Simulation summary

[TASK] V_O + 2 H near the a-HfO2/a-SiO2 interface, 5.5 Å into the a-HfO2 from interface 1 (remark: one site in one model; a metastable level in HSE06; the passivant doesn't stay bonded at the defect; the same calculation in HSE06 missed its lab check): transition level above valence band of amorphous HfO2 (+4/+3) = 3.56 eV, transition level above valence band of amorphous HfO2 (+3/+2) = 1.21 eV
[HSE06] oxygen interstitial close to the amorphous HfO2/amorphous Al2O3 interface, at a depth of 3.1 Å in amorphous HfO2 from interface 1, bonded to 2 Hf + 1 O for q = +2 and to 3 Hf for q = -2 (remark: one site in one model; the glass itself may hold the carrier; includes a wider rearrangement of the stack; the defect moves or rebonds away from this site; not converged with the cell's size; this method missed its lab check): transition level above valence band of amorphous HfO2 (+2/0) = 0.75 eV, transition level below conduction band of amorphous HfO2 (+2/0) = 4.80 eV, transition level above valence band of amorphous Al2O3 (+2/0) = 0.91 eV, transition level below conduction band of amorphous Al2O3 (+2/0) = 4.52 eV